Calculated properties

DFT (r2SCAN) gives the zirconium iron silicide ZrFe2Si2 [I4/mmm, No. 139] an EFG tensor eigenvalue Vzz for Si of 0.74 ×10²¹ V/m² and an asymmetry parameter of the electric field gradient at Si of 0.00. DFT (r2SCAN) gives YPdTeO6 [P-31c, No. 163] an EFG tensor eigenvalue Vzz for Y of -3.79 ×10²¹ V/m², an asymmetry parameter of the electric field gradient at Y of 0.79, an EFG tensor eigenvalue Vzz for Te of -4.06 ×10²¹ V/m², an asymmetry parameter of the electric field gradient at Te of 0.55, an EFG tensor eigenvalue Vzz for O of -12.8 ×10²¹ V/m² and an asymmetry parameter of the electric field gradient at O of 0.49.